| Compound | Space group | Case | Functional | Remark | Result |
|---|---|---|---|---|---|
| ordered Hg₀.₂₅Zn₀.₇₅S | P4̄m2 | - | DFT (LDA) | - | E_f -0.7 eV atom⁻¹ |
| IrAl | P3m1 | - | rSCAN | - | volume 14 Å^3/atom |
| RbKCdO₂ | I4mm | - | DFT-r2SCAN | without LO-TO splitting | top zone-centre optical mode 634 cm-1 |
| half-Heusler ScPdSb | - | (001) biaxial strain, ε = +0.5% | DFT-HSE06 | - | theoretical Eg (direct) 1.434 eV |
| BaZrAg | P4/nmm | - | BLYP | doubtful: it relaxed to a cell whose proportions differ from the given one's by over 8% | density of states N(E) averaged over approximately EF ± 0.2 eV 1.516 states/eV per atom |
| RbK₂LuBr₆ | R3 | - | DFT-PBEsol | - | me* 0.37 mₑ |
| Mg₂Zn₃SSe₄ | Cm | - | DFT-r2SCAN | - | volume 23 Å^3/atom |
| Mg₂Sn₃S₃Se₂ | R3̄m | - | optB88-vdW | doubtful: the gap is so narrow that the bands may be inverted | hole effective mass mh* harmonically averaged over directions 0.185 mₑ |